formula & symmetry & system & method & remark & result \\
\hline
wurtzite gallium(III) nitride & - & defect pair of P on the N site and F at an interstitial site (P_N–F_i), net spin 1 μB at charge +2 and 0 μB at charge +1, in a metastable form at charge +1 & HSE06 + one-dimensional multiphonon theory & it has rearranged away from the named sites; one charge is never the lowest (negative U); depends on where the coupling is taken; such values missed their lab check badly, and real capture can be far faster & direct multiphonon capture cross-section at 300 K (hole capture at charge +1) 2.5e-20 cm²; direct multiphonon capture cross-section at 150 K (hole capture at charge +1) 1.3e-21 cm²; direct multiphonon capture cross-section at 450 K (hole capture at charge +1) 1.6e-19 cm²; direct multiphonon capture coefficient at 300 K (hole capture at charge +1) 2.5e-13 cm³/s; activation energy of the capture cross-section near 300 K (hole capture at charge +1) 0.12 eV \\
beta-silicon nitride & - & defect pair of C on the Si site and Ti on the Si site (CSi–TiSi), net spin 0 μB at charge -2 and 1 μB at charge -3, in a metastable form at charge -2 & HISS + one-dimensional multiphonon theory with HSE06 coupling & it has rearranged away from the named sites; the repulsion is overstated; such values missed their lab check badly, and real capture can be far faster & direct multiphonon capture cross-section at 300 K (electron capture at charge -2) 2e-24 cm² \\
monoclinic gallium(III) oxide & - & defect pair of Ca on the Ga site and a missing Ga atom (CaGa–VGa), on the Ga site with 4 O neighbours at a mean 1.84 Å and the Ga site with 6 O neighbours at a mean 2.00 Å, net spin 1 μB at charge +1 and 2 μB at charge 0 & r2SCAN + one-dimensional multiphonon theory with HSE06 coupling & the same atoms are lower as another defect; the spin is unsure; may be a broken-symmetry spin state; the carrier's state changes on the way, so the curve is extrapolated; the carrier changes its orbital on the way; from an extrapolated curve; other routes probably dominate; such values missed their lab check badly, and real capture can be far faster & direct multiphonon capture cross-section at 300 K (electron capture at charge +1) 1.5e-22 cm² \\
cuprite copper(I) oxide & - & H at an interstitial site (H_i), net spin 1 μB at charge 0 and 0 μB at charge -1, in a metastable form at charge 0 & r2SCAN + one-dimensional multiphonon theory with HSE06 coupling & one vibration describes it poorly; the carrier changes its orbital on the way; from an extrapolated curve; such values missed their lab check badly, and real capture can be far faster & direct multiphonon capture cross-section at 300 K (electron capture at charge 0) 2.2e-21 cm² \\
wurtzite aluminum nitride & P63mc, hexagonal & defect pair of Sc on the Al site and H at an interstitial site (Sc_Al–H_i), net spin 1 μB at charge 0 and 0 μB at charge -1 & DD-r2SCAN + one-dimensional multiphonon theory with HSE06 coupling & one charge is never the lowest (negative U); such values missed their lab check badly, and real capture can be far faster & direct multiphonon capture cross-section at 300 K (electron capture at charge 0) 1e-23 cm² \\
periclase (magnesia) & - & Zn on the Mg site (ZnMg), net spin 1 μB at charge +1 and 0 μB at charge 0 & HISS + one-dimensional multiphonon theory with HSE06 coupling & such values missed their lab check badly, and real capture can be far faster & direct multiphonon capture cross-section at 300 K (hole capture at charge 0) 9.2e-18 cm² \\
HfZrO4 & Pc & interstitial N, net spin 0 μB at charge +1 and 1 μB at charge 0 & HSE06 + one-dimensional multiphonon theory & one vibration describes it poorly; the host also self-traps holes; such values missed their lab check badly, and real capture can be far faster & direct multiphonon capture cross-section at 300 K (hole capture at charge 0) 3.3e-17 cm²; direct multiphonon capture cross-section at 150 K (hole capture at charge 0) 2.5e-17 cm²; direct multiphonon capture cross-section at 450 K (hole capture at charge 0) 5.1e-17 cm²; direct multiphonon capture coefficient at 300 K (hole capture at charge 0) 2.5e-10 cm³/s; activation energy of the capture cross-section near 300 K (hole capture at charge 0) 0.02 eV \\
zinc-blende InP & F-43m & Bi on In's site, net spin 0 μB at charge +2 and 1 μB at charge +1 & r2SCAN + one-dimensional multiphonon theory with HSE06 coupling & from an extrapolated curve; other routes probably dominate; such values missed their lab check badly, and real capture can be far faster & direct multiphonon capture cross-section at 300 K (electron capture at charge +2) 8.9e-22 cm² \\
wurtzite ZnO & P63mc & Si on Zn's site next to a vacancy of O, net spin 1 μB at charge +3 and 0 μB at charge +2 & r2SCAN + one-dimensional multiphonon theory with HSE06 coupling & one charge is never the lowest (negative U); the pair isn't bound at some charges; from an extrapolated curve; near or past the s-wave limit, so it only shows fast capture; such values missed their lab check badly, and real capture can be far faster & direct multiphonon capture cross-section at 300 K (electron capture at charge +3) 1.1e-11 cm² \\
cubic indium(III) oxide & - & defect pair of F on the O site and a missing In atom (FO–VIn), on the In site with 6 O neighbours at a mean 2.19 Å, net spin 2 μB at charge +2 and 1 μB at charge +1 & DD-r2SCAN + one-dimensional multiphonon theory with HSE06 coupling & the same atoms are lower as another defect; the host also self-traps holes; from an extrapolated curve; the repulsion is overstated; such values missed their lab check badly, and real capture can be far faster & direct multiphonon capture cross-section at 300 K (hole capture at charge +1) 4.7e-21 cm² \\
sapphire (aluminum oxide) & - & N on the O site (NO), net spin 1 μB at charge +2 and 0 μB at charge +1 & HSE06 + one-dimensional multiphonon theory & the spin is unsure; such values missed their lab check badly, and real capture can be far faster & direct multiphonon capture cross-section at 300 K (hole capture at charge +1) 9.8e-19 cm²; direct multiphonon capture cross-section at 150 K (hole capture at charge +1) 1.2e-19 cm²; direct multiphonon capture cross-section at 450 K (hole capture at charge +1) 2.6e-18 cm²; direct multiphonon capture coefficient at 300 K (hole capture at charge +1) 7.8e-12 cm³/s; activation energy of the capture cross-section near 300 K (hole capture at charge +1) 0.07 eV \\
IGZO (InGaZnO4) & P2/m, monoclinic & defect pair of Al on the Ga site and interstitial O (Al_Ga–O_i), with its cations ordered, net spin 1 μB at charge +1 and 0 μB at charge 0 & HISS + one-dimensional multiphonon theory with HSE06 coupling & other routes probably dominate; such values missed their lab check badly, and real capture can be far faster & direct multiphonon capture cross-section at 300 K (electron capture at charge +1) 1.9e-23 cm² \\
monoclinic hafnia & P21/c, monoclinic & defect pair of In on the Hf site and H at an interstitial site (In_Hf–H_i), net spin 1 μB at charge -1 and 0 μB at charge -2, in a metastable form at charge -2 & DD-r2SCAN + one-dimensional multiphonon theory with HSE06 coupling & one charge is never the lowest (negative U); a lower electronic state was found; the pair isn't bound at some charges; such values missed their lab check badly, and real capture can be far faster & direct multiphonon capture cross-section at 300 K (electron capture at charge -1) 4.6e-17 cm² \\
zincblende gallium(III) arsenide & - & defect pair of Se on the As site and H at an interstitial site (Se_As–H_i), net spin 0 μB at charge +2 and 1 μB at charge +1, in a metastable form at charge +1 & HSE06 + one-dimensional multiphonon theory & one charge is never the lowest (negative U); the pair isn't bound at some charges; such values missed their lab check badly, and real capture can be far faster & direct multiphonon capture cross-section at 300 K (hole capture at charge +1) 2.6e-20 cm²; direct multiphonon capture cross-section at 150 K (hole capture at charge +1) 1.5e-22 cm²; direct multiphonon capture cross-section at 450 K (hole capture at charge +1) 3.6e-19 cm²; direct multiphonon capture coefficient at 300 K (hole capture at charge +1) 4e-13 cm³/s; activation energy of the capture cross-section near 300 K (hole capture at charge +1) 0.18 eV \\
anatase (titania) & - & N on the O site (NO), net spin 1 μB at charge +2 and 0 μB at charge +1, in a metastable form at charge +2 & HSE06 + one-dimensional multiphonon theory & one charge is never the lowest (negative U); other routes probably dominate; such values missed their lab check badly, and real capture can be far faster & direct multiphonon capture cross-section at 300 K (electron capture at charge +2) 1e-16 cm²; direct multiphonon capture cross-section at 150 K (electron capture at charge +2) 2.3e-16 cm²; direct multiphonon capture cross-section at 450 K (electron capture at charge +2) 6.1e-17 cm²; direct multiphonon capture coefficient at 300 K (electron capture at charge +2) 1.3e-09 cm³/s; activation energy of the capture cross-section near 300 K (electron capture at charge +2) -0.03 eV \\
α-quartz GeO2 & P3121 & B on Ge's site, net spin 2 μB at charge +1 and 1 μB at charge 0, in a metastable form at charge +1 & HSE06 + one-dimensional multiphonon theory & the same atoms are lower as another defect; from an extrapolated curve; such values missed their lab check badly, and real capture can be far faster & direct multiphonon capture cross-section at 300 K (hole capture at charge 0) 1.1e-16 cm²; direct multiphonon capture cross-section at 150 K (hole capture at charge 0) 2.3e-17 cm²; direct multiphonon capture cross-section at 450 K (hole capture at charge 0) 2.8e-16 cm²; direct multiphonon capture coefficient at 300 K (hole capture at charge 0) 4.1e-10 cm³/s; activation energy of the capture cross-section near 300 K (hole capture at charge 0) 0.06 eV \\
cubic gallium(III) phosphide & - & interstitial Ga (Ga_i), net spin 1 μB at charge 0 and 0 μB at charge -1 & HISS + one-dimensional multiphonon theory with HSE06 coupling & one charge is never the lowest (negative U); the carrier changes its orbital on the way; such values missed their lab check badly, and real capture can be far faster & direct multiphonon capture cross-section at 300 K (electron capture at charge 0) 2.3e-15 cm² \\
rhombohedral LAO & R-3c, rhombohedral & Co on the Al site (CoAl), net spin 0 μB at charge 0 and 1 μB at charge -1, in a metastable form at charge -1 & HISS + one-dimensional multiphonon theory with HSE06 coupling & a lower electronic state was found; a real capture probably passes through an excited state; other routes probably dominate; such values missed their lab check badly, and real capture can be far faster & direct multiphonon capture cross-section at 300 K (hole capture at charge -1) 3.2e-23 cm² \\
zinc-blende ZnSe & F-43m & P on Se's site, net spin 0 μB at charge +1 and 1 μB at charge 0 & HISS + one-dimensional multiphonon theory with HSE06 coupling & one vibration describes it poorly; such values missed their lab check badly, and real capture can be far faster & direct multiphonon capture cross-section at 300 K (hole capture at charge 0) 1.1e-19 cm² \\
silicon-I & - & defect pair of a substitutional Sn impurity and C at an interstitial site (Sn_Si–C_i), net spin 0 μB at charge 0 and 1 μB at charge -1 & r2SCAN + one-dimensional multiphonon theory with HSE06 coupling & such values missed their lab check badly, and real capture can be far faster & direct multiphonon capture cross-section at 300 K (electron capture at charge 0) 9.1e-15 cm² \\
sphalerite (zinc sulphide) & - & missing S atom (VS), net spin 0 μB at charge 0 and 1 μB at charge -1 & HSE06 + one-dimensional multiphonon theory & other routes probably dominate; such values missed their lab check badly, and real capture can be far faster & direct multiphonon capture cross-section at 300 K (electron capture at charge 0) 4.5e-19 cm²; direct multiphonon capture cross-section at 150 K (electron capture at charge 0) 4.8e-20 cm²; direct multiphonon capture cross-section at 450 K (electron capture at charge 0) 8.7e-19 cm²; direct multiphonon capture coefficient at 300 K (electron capture at charge 0) 1.2e-11 cm³/s; activation energy of the capture cross-section near 300 K (electron capture at charge 0) 0.06 eV \\
4H-silicon carbide & P63mc, hexagonal & defect pair of interstitial C and H at an interstitial site (C_i–H_i), net spin 0 μB at charge +1 and 1 μB at charge 0 & HSE06 + one-dimensional multiphonon theory & depends on where the coupling is taken; such values missed their lab check badly, and real capture can be far faster & direct multiphonon capture cross-section at 300 K (hole capture at charge 0) 3.4e-19 cm²; direct multiphonon capture cross-section at 150 K (hole capture at charge 0) 3.9e-19 cm²; direct multiphonon capture cross-section at 450 K (hole capture at charge 0) 4.4e-19 cm²; direct multiphonon capture coefficient at 300 K (hole capture at charge 0) 3.1e-12 cm³/s; activation energy of the capture cross-section near 300 K (hole capture at charge 0) 0.01 eV \\
rutile stannic oxide & - & In on the Sn site (InSn), net spin 1 μB at charge 0 and 0 μB at charge -1 & HSE06 + one-dimensional multiphonon theory & from an extrapolated curve; near or past the s-wave limit, so it only shows fast capture; such values missed their lab check badly, and real capture can be far faster & direct multiphonon capture cross-section at 300 K (hole capture at charge -1) 1.2e-13 cm²; direct multiphonon capture cross-section at 150 K (hole capture at charge -1) 1e-13 cm²; direct multiphonon capture cross-section at 450 K (hole capture at charge -1) 1.2e-13 cm²; direct multiphonon capture coefficient at 300 K (hole capture at charge -1) 1.2e-06 cm³/s; activation energy of the capture cross-section near 300 K (hole capture at charge -1) 0.01 eV \\
α-quartz silicon dioxide & - & defect pair of C on the O site and Cu at an interstitial site (C_O–Cu_i), net spin 1 μB at charge -2 and 0 μB at charge -3, in a metastable form at charge -3 & DD-r2SCAN + one-dimensional multiphonon theory with HSE06 coupling & one charge is never the lowest (negative U); an unsure charge correction; the repulsion is overstated; such values missed their lab check badly, and real capture can be far faster & direct multiphonon capture cross-section at 300 K (electron capture at charge -2) 2.4e-22 cm² \\